DFT results

crystal  case  method  remark  result
interstitial C at the asymmetric 86° grain boundary (8 -9 1 5)/(4 -3 -1 -15) in hcp Ru  site ranked 3 of 84 from the most stable by a learned potential, 0.97 solute atoms per nm²  LAK + Landauer transport  the same calculation in r2SCAN missed its lab check on pure metals' clean boundaries  excess specific resistance relative to the clean boundary -0.008 fΩ m²; specific resistance 0.814 fΩ m²; average probability that an electron coming from the (8 -9 1 5) grain is reflected 54.2 %; average probability that an electron coming from the (4 -3 -1 -15) grain is reflected 60.2 %; Landauer conductance per unit area 0.7033 ×10¹⁵ S/m²
Ag-decorated Σ5 (210)[001] symmetric tilt grain boundary in bcc Mo  occupying Mo lattice sites, 1.13 solutes per nm²  PBEsol + Landauer transport  the same calculation in r2SCAN missed its lab check on pure metals' clean boundaries; may not be converged  excess specific resistance relative to the clean boundary 0.043 fΩ m²; specific resistance 0.951 fΩ m²; electron reflection coefficient R (mean) 54.3 %; Landauer conductance per unit area 0.5718 ×10¹⁵ S/m²